Computed values

transition-state theory on r²SCAN+rVV10 (no better than guessing on published processes) run on bare copper(111) versus amorphous Al2O3, OH coverage 7.2 nm⁻², initial uptake of (cyclopentadienyl)trimethoxohafnium with no inhibitor, partial pressure of the precursor: 10 Pa (remark: this method missed its lab check on sticking probabilities; first steps on ideal surfaces, not a film's selectivity; one patch of a glass that a learned potential made; the limits are for a further step that takes 1 s or no time; the slab has a lower form; this approach missed its lab check on selectivity) finished: lower limit of log10 of the uptake rate on Cu(111) over that on Al2O3 (250 °C) = -2.5, lower limit of log10 of the uptake rate on Cu(111) over that on Al2O3 (350 °C) = -4.4